Simulation summary

| Formula | Case | Method | Remark | Result |
|---|---|---|---|---|
| a-In-Ga-O (cation ratio In:Ga = 1:2) | Ga atom (bonded to 6 O; 3.77 Å from the defect) at an O vacancy holding one H (charge +1; as H on metal; the missing O was bonded to 1 In and 2 Ga; nearest metals Ga at 1.8 Å, Ga at 1.9 Å, In at 2.1 Å, Ga at 3.0 Å and Ga at 3.3 Å) | HSE06 on r2SCAN geometries | such values missed their lab check; a learned potential made the glass | ⁷¹Ga quadrupolar coupling constant C_Q 6.0 MHz |
| a-In-Ga-O (cation ratio In:Ga = 1:5) | Ga atom (bonded to 4 O; 3.53 Å from the defect) at interstitial H (charge +1; as a hydroxyl; nearest metals Ga at 2.3 Å, Ga at 2.5 Å, Ga at 2.6 Å, Ga at 2.7 Å and Ga at 2.9 Å) | HSE06 on r2SCAN geometries | such values missed their lab check; a learned potential made the glass; the sign means little, as η is near 1 | ⁷¹Ga quadrupolar coupling constant C_Q 12.5 MHz |
| a-Ga-Zn-O (cation ratio Ga:Zn = 5:1) | Ga atom (bonded to 4 O; 3.95 Å from the defect) at an O vacancy holding one H (charge +1; as H on metal; the missing O was bonded to 3 Ga; nearest metals Ga at 1.6 Å, Ga at 1.9 Å, Ga at 2.3 Å, Ga at 3.2 Å and Ga at 3.6 Å) | HSE06 on r2SCAN geometries | such values missed their lab check; a learned potential made the glass; includes a lasting rearrangement of the glass | ⁷¹Ga quadrupolar coupling constant C_Q -14.0 MHz |
| amorphous Ga-Zn oxide (Ga:Zn = 2:1) | Ga atom (bonded to 4 O; 2.96 Å from the defect) at an O vacancy holding one H (charge +1; as H on metal; the missing O was bonded to 3 Ga; nearest metals Ga at 1.7 Å, Ga at 2.1 Å, Ga at 3.0 Å, Ga at 3.0 Å and Zn at 3.1 Å) | HSE06 on r2SCAN geometries | such values missed their lab check; a learned potential made the glass | ⁷¹Ga quadrupolar coupling constant C_Q 27.3 MHz |
| non-crystalline In–Ga–Zn oxide with [In]:[Ga]:[Zn] = 1:4:1 | Ga atom (bonded to 4 O; 3.11 Å from the defect) at interstitial H (charge -1; as H on metal; nearest metals Ga at 1.6 Å, Ga at 1.6 Å, Ga at 2.5 Å, Ga at 3.1 Å and Ga at 3.3 Å) | DFT (r2SCAN) | such values missed their lab check; a learned potential made the glass; usually not the lowest form at this charge; includes a lasting rearrangement of the glass | ⁷¹Ga quadrupolar coupling constant C_Q -25.1 MHz; electric field gradient asymmetry parameter 0.37 |